Calculated properties

HfPd2Cu (space group P4/mmm), neutral Pd vacancy, 32-atom cell by r2SCAN+SOC → density of states within about 0.4 eV of the Fermi energy 0.328 states/eV per atom
monoclinic Cd3HgS3Se (space group Cm, No. 8) by PBEsol (remark: without LO-TO splitting) → highest-frequency Γ mode without LO–TO splitting 286 cm-1